Computed values

When a-In-Ga-Zn-O (In:Ga:Zn = 1:1:2) containing an H_i defect (charge -1, with H bonded to Zn at 1.64 Å, Zn at 1.68 Å, and 2.53 Å from the nearest O) is calculated with DFT-r2SCAN (remark: a learned potential made the glass; this method's wavenumbers just missed their lab check), the harmonic ν$_{max}$ of H is 1719 1/cm and the Bader net charge on hydrogen is -0.45 e. We ran RPBE on fcc Cu symmetric tilt Σ5 (310)/[001] GB with B solute (one solute atom per 0.81 nm²) (remark: only its sign in r2SCAN was checked against measurements) and found that its ΔW$_{sep}$ per solute atom (Rice-Wang), solute at the most stable site of either fracture surface, negative for embrittlement is 0.57 eV. We ran RPBE ΔSCF on r2SCAN+rVV10 geometries on a C atom (bonded to 3 H and Pt; C-Pt 2.05 Å) of intact adsorbed Pt(MeCp)Me3 on bare Ir(111) (coverage 0.98 per nm²) (remark: its lab check passed, but had no case like this; a charge-transfer final state, so the main line may lie higher) and found that its BE(C 1s) relative to the Fermi edge with single-line experimental calibration is 284.06 eV. When Au on Ga's site in wurtzite GaN (space group P63mc) (net spin 2 μB at charge 0 and 1 μB at charge -1) is calculated with HISS (remark: such barriers missed their lab check, and real ones can be far lower), the activation barrier for capture of an electron at charge 0, Marcus model is 1.62 eV and the Marcus barrier for hole capture in charge state -1 is 0.89 eV. When an In atom (with a share of the trapped electrons; neighbours O at 2.10, 2.12, 2.21, 2.30 and 2.40 Å; nearest metal In at 2.80 Å; 2.69 Å from the defect) at interstitial H (charge -1; as a hydroxyl; nearest metals In at 2.7 Å, In at 2.7 Å, In at 2.7 Å, In at 2.8 Å and In at 2.9 Å) in indium gallium oxide (amorphous, 3 In per 1 Ga) is calculated with LAK ΔSCF on r2SCAN geometries (remark: not checked against measurements; a learned potential made the glass; it may ionize in a larger cell; metals trap two of the electrons, and in HSE06 such forms are almost never as stable as charge +1; without the cell's charged background, about 0.2 eV higher per unit of positive charge), the In 3d core-level binding energy shift relative to the In average in the defect-free film is -0.91 eV. We ran DFT-r2SCAN on an O atom (neighbours Ga at 1.79 Å (which has 4 O), Ga at 1.89 Å (3 O), Ga at 2.00 Å (5 O); 2.77 Å from the defect) at an O vacancy holding one H (charge +1; as H on metal; the missing O was bonded to 2 In and 2 Ga; nearest metals In at 2.2 Å, Ga at 2.4 Å, Ga at 2.4 Å, In at 2.8 Å and Ga at 3.4 Å) in indium gallium oxide (amorphous, 1 In per 1 Ga) (remark: not checked against measurements; a learned potential made the glass; without the cell's charged background, about 0.2 eV higher per unit of positive charge; with the core hole its sign may differ) and found that its O 1s binding energy shift in the initial-state approximation, relative to the O mean in the pristine film is 0.20 eV and its initial-state oxygen 1s core-electron binding energy minus that of the same atom without the defect is 0.43 eV. We ran r2SCAN+rVV10//rev-vdW-DF2 on the dissociation of adsorbed CH$_{3}$CO into adsorbed CH$_{3}$C and O on the Co/Si-terminated CoSi$_{2}$(110) surface (remark: not checked against measurements) and found that its reaction energy E$_{rxn}$, non-interacting separate adsorbates is -1.34 eV. When one Ar atom in amorphous Si3N4 (at one cell's lowest site, centred 2.69 Å from the nearest atom of the undisturbed glass, closest contact Ar to N 2.77 Å) is calculated with PBE0-D3(BJ) on r2SCAN+rVV10 geometries (remark: not checked against measurements; a learned potential made the glass), the incorporation energy relative to the isolated gas species (negative if bound) is 0.87 eV. We ran PW6B95-D3(BJ)//ωB97X-D3(BJ) on the gas-phase reaction Zr(N(CH3)2)4 + Si(OH)(NH2)3 → Zr(OSi(NH2)3)(N(CH3)2)3 + HN(CH3)2 (second reactant: a molecular model of a silanol on nitride; surface modeled: silicon nitride) (remark: not checked against measurements; the new group bends back onto the metal, which a surface may not allow) and found that its enthalpy change from reactants to products at 298 K is -91.6 kJ mol⁻¹. We ran PBEsol + non-self-consistent spin-orbit coupling on rescaled r2SCAN geometries on a free-standing 1.33 nm thick (100) film of Rh (space group Fm-3m) (7 atomic layers) and found that its DOS at E$_{F}$ is 1.30 states/(eV atom). When the reaction B2* → 2 B* on Si-terminated MnP-type RhSi(011) (axes b < a < c) is calculated with RPBE//rev-vdW-DF2 (remark: not checked against measurements), the reaction energy E$_{rxn}$, non-interacting separate adsorbates is 0.81 eV. We ran rev-vdW-DF2//r2SCAN+rVV10 on HF adsorbed at the a-HfO$_{2}$ surface with an F density of 6.7 per nm² (coverage 0.84 per nm², reacted: split into F (on Hf) and H (on O), 1 F-H bond opened) (remark: not checked against measurements; one small patch, and a learned potential made the glass; the surface is metastable, as it has a lower form; other products may be lower) and found that its reactive adsorption energy from the gas (negative if exothermic) is -1.28 eV. We ran LAK on r2SCAN geometries on an O atom (bonded to 1 Ga and 2 Zn; 3.91 Å from the defect) at interstitial H (charge +1; as a hydroxyl; nearest metals Ga at 2.3 Å, Zn at 2.4 Å, Zn at 2.7 Å, Zn at 2.7 Å and Ga at 3.2 Å) in amorphous phase of In-Ga-Zn-O with 1:3:2 cation stoichiometry (remark: such values missed their lab check; a learned potential made the glass) and found that its electric quadrupole coupling constant C_Q of the O-17 nucleus is 5.70 MHz. We ran DFT-r2SCAN on a-In-Ga-Sn-O (In:Ga:Sn = 4:1:1) containing an H_i defect (charge +1, as a hydroxyl whose O is bonded to In at 2.21 Å, In at 2.22 Å, In at 2.35 Å, with the next O 1.75 Å from H) (remark: a learned potential made the glass; this method's wavenumbers just missed their lab check) and found that its harmonic ν(O-H) is 3203 1/cm, its interatomic distance of the O–H bond is 0.990 angstrom and its Bader net charge on hydrogen is 0.62 e. When the reaction Ge2H6(g) → GeH3* + GeH3* (dissociative adsorption; the two halves go to facing atoms of two dimer rows) at whichever two nearby dimer atoms give the lowest path (bare Si and bare Si) on clean Ge(001)-2×1 terminated by a monolayer of Si (2.56 nm² cell) is calculated with r2SCAN+rVV10 (remark: not checked against measurements), the adsorption energy before reaction (negative if bound) is -0.69 eV and the energy of the product at the best site found, relative to the separated reactants is -2.59 eV. When the reaction Al(EtCp)Cl2* → Al(EtCp)Cl* + Cl* on Al/Ni-terminated NiAl(110) is calculated with rev-vdW-DF2 (remark: this method puts whole depositions too far uphill), the reaction energy E$_{rxn}$, non-interacting separate adsorbates is 0.18 eV. We ran r2SCAN-D4//ωB97X-D3(BJ) on the gas-phase dissociative electron attachment e⁻ + MoCpH(CO) → MoCpH⁻ + CO (remark: not checked against measurements) and found that its thermochemical onset at 0 K is 1.08 eV. When the removal of one surface atom as SiF4(g) on α-cristobalite SiO$_{2}$(101) precovered with 4.9 F/nm², with a further 0.6 HF/nm² adsorbed (1.63 nm² cell) is calculated with RPBE//r2SCAN+rVV10 (remark: not checked against measurements; a rebuilt layer, which a real surface needn't reach; an upper bound), the energy of removal at the most favourable site found, using surface ligands where any are needed is 3.84 eV. We ran B3LYP-D4/C-PCM on the scission by HF(aq) with H$_{3}$PO$_{4}$(aq) of the Si–N bond in the Si(NHSiH$_{3}$)$_{3}$-NH$_{2}$ cluster model of SiN_x (3 further explicit waters, etchant at 1 mol/L, its parts already together, associative path) (remark: this method missed its lab check; ωB97M-V's Si-N barriers are far below those from measured etch rates) and found that its Gibbs free energy at 25 °C of the upper point relative to the lower point (points taken from the ωB97M-V barrier) is 71.2 kJ mol⁻¹. We ran rev-vdW-DF2 on Al(C2H5)2Cp adsorbed on Al/Sc-terminated Al3Sc(111) (remark: this method missed its lab check on binding energies) and found that its ΔG$_{ads}$ (harmonic approximation, 200 °C, 10 Pa) is -0.10 eV, its ΔG$_{ads}$ (harmonic approximation, 300 °C, 10 Pa) is 0.22 eV and its ΔG$_{ads}$ (harmonic approximation, 400 °C, 10 Pa) is 0.53 eV. When the reaction CoCl* → Co* + Cl* on Co/Si-terminated CoSi(100) precovered with 15.4 Si per nm² (1.17 nm² cell) is calculated with harmonic transition-state theory on RPBE//rev-vdW-DF2 (remark: the surface itself rearranges; the layer rearranges into a higher form than its reference, and a lower one may exist), the log10 k$_{f}$(200 °C) in s⁻¹ is 13.0, the log10 k$_{f}$(300 °C) in s⁻¹ is 13.1, the log10 k$_{f}$(400 °C) in s⁻¹ is 13.1 and the 300 °C reverse rate constant per site at unit coverages, log10(k/s⁻¹) is 2.3. We ran r2SCAN (VASP) on substitutional B on the Si site at the (111) extrinsic stacking fault in cubic Si (space group Fd$\bar{3}$m, cubic) (charge 0, with its carrier, as in a heavily doped crystal) and found that its defect relaxation volume away from the fault, in the bulk-like region is -18.6 Å^3. We ran RPBE//rev-vdW-DF2 on the reaction Ru(chd)(CO)* → Ru(CO)* + chd* on Al-terminated RuAl(100) (chd: 1,3-cyclohexadiene) (remark: only an estimate, as no saddle converged) and found that its energy barrier for the surface reaction from the adsorbed initial state is 1.55 eV. We ran TASK on Ti_Zn with added H near the a-Al$_{2}$O$_{3}$/a-InGaZn$_{4}$O$_{7}$ interface (2.3 Å into the amorphous InGaZn4O7 from interface 1) (remark: one site in one model; a metastable level in HSE06; the glass itself may hold the carrier; includes a wider rearrangement of the stack; the same calculation in HSE06 missed its lab check) and found that its E(+3/+2) − E$_{V}$, with E$_{V}$ of amorphous InGaZn$_{4}$O$_{7}$ is 2.19 eV. When a substitutional Mn impurity at the Ga site (Mn$_{Ga}$) in monoclinic indium gallium zinc oxide (InGaZnO$_{4}$) (space group P2/m, monoclinic) (Ga and Zn ordered in rows, charge 0, spin 2, about Cs symmetry, nucleus: Ga with 5 O at 1.90 to 2.08 Å, 3.03 Å from the atom with the most spin) is calculated with DFT-HSE06, the C$_{Q}$(⁶⁹Ga) is 9.85 MHz, the asymmetry parameter η is 0.43, the N↑ − N↓ in the atom's Voronoi cell is 0.004 electrons, the PAW-sphere s spin population of the atom is 0.003 electrons and the p-projected spin magnetization within the atom's PAW sphere is 0.002 electrons. When polar orthorhombic (Pca21) HfO2 with Zr on 75% of the cation sites, with the dopants filling adjacent cation planes in turn, normal to the polar phase's b axis (stress-free, Zr24Hf8O64 cell) is calculated with DFT-HSE06, the computed E$_{gap}$ (counting any defect levels) is 5.7 eV. We ran transition-state theory on HSE06-D3(BJ)//r2SCAN+rVV10 with a ωB97M-V cluster correction on the reaction H* + H* → H2(g) (recombinative desorption) at the two atoms of one dimer (Ge-H and Sn-H) on 2×1-reconstructed Ge(001), otherwise Cl-terminated (2.56 nm² cell) (remark: r2SCAN+rVV10 missed its lab check on barriers; the surface rearranged as it relaxed) and found that its lg(k/s⁻¹) at 300 °C is -3.4, its lg(k/s⁻¹) at 400 °C is -0.8 and its lg(k/s⁻¹) at 500 °C is 1.1. When CH$_{4}$ on Al-terminated θ-CuAl$_{2}$(001) is calculated with detailed balance with unit sticking on rev-vdW-DF2 (remark: this method missed its lab check on binding energies), the log10 of the desorption rate constant in s⁻¹ at 200 °C is 11.3, the log10 of the desorption rate constant in s⁻¹ at 300 °C is 11.4 and the log10 of the desorption rate constant in s⁻¹ at 400 °C is 11.4. When polar orthorhombic (Pca21) ZrO$_{2}$ with Ti on 6.25% of the cation sites (clamped to the polar phase's (111) plane at -1% biaxial strain, in its own lowest orientation, one quasi-random Zr30Ti2O64 cell) is calculated with r2SCAN+rVV10, the V/N$_{cation}$ is 33.18 Å^3 and the average biaxial film stress σ$_{f}$ (compressive negative) is -3.9 GPa. We ran DFT-r2SCAN on β-phase Ga$_{2}$O$_{3}$ (C2/m) at a doping level of 1.6×10²¹ cm⁻³ (Y substituting for 4.17% of the Ga atoms) (periodic array of neutral dopants, site beside 6 O, at the undoped r2SCAN lattice, site symmetry m, no spin-orbit coupling) (remark: not checked against measurements) and found that its Ω$_{cell}$ × rms electron–dopant matrix element M$_{kk}$′ for k and k′ 0.67 Å⁻¹ apart at 1.21 eV from the band edge is 43 eV Å³. We ran DFT-r2SCAN on a V_O in a Ti$_{3}$AlC(001)-electrode stack of amorphous HfO$_{2}$ (6.1 Å from the electrode's outer plane at interface 1, in the amorphous HfO2, at a site bonded to 3 Hf, 7.2×10¹³ per cm²) (remark: one site in one model) and found that its defect-to-electrode electron transfer (Bader charge analysis) is 0.05 and its shortest Hf–Hf interatomic distance across the vacancy is 3.10 angstrom. When an S atom (in C4H9S; bonded to C, and to 3 Mo of the surface) of reacted BuSH (split into C4H9S (on Mo) and H (on Mo)) on bare Mo(110) slab (coverage 0.89 per nm²) is calculated with r2SCAN ΔSCF on r2SCAN+rVV10 geometries (remark: not checked against measurements; other products may be lower), the core-level S 2p3/2 binding-energy shift (relative to S bonded to H and C in gaseous BuSH, after adding the adsorbate-free surface's work function) is -1.70 eV, the initial-state part of the S 2p3/2 shift (relative to S bonded to H and C in gaseous BuSH, after adding the adsorbate-free surface's work function) is 1.88 eV and the final-state (screening) part of the S 2p3/2 shift (relative to S bonded to H and C in gaseous BuSH, after adding the adsorbate-free surface's work function) is -3.58 eV.